Computed values

PBEsol on HSE06 geometries run on beta-Ga2O3 in C2/m, Hg on Ga's site, charge +1, spin 1, on the Ga site with 6 O at a mean 2.00 Å, about Cs symmetry, nucleus: Ga with 6 O at 1.91 to 2.13 Å, 3.19 Å from the atom with the most spin, mean of 2 alike finished: nuclear quadrupole coupling constant (NQCC) of gallium-69 = 12.9 MHz, spin density integrated over the atom's Voronoi cell = -0.003 electrons
DD-PBE0 on HSE06 geometries run on wurtzite GaN, manganese-scandium pair (Mn_Ga–Sc_Ga), charge +2, spin 1, about Cs symmetry, nucleus: Ga with 4 N at 1.92 to 2.04 Å, 3.2 Å from the atom with the most spin, mean of 2 alike finished: nuclear quadrupole coupling constant (NQCC) of gallium-69 = 28.3 MHz, spin density integrated over the atom's Voronoi cell = 0.008 electrons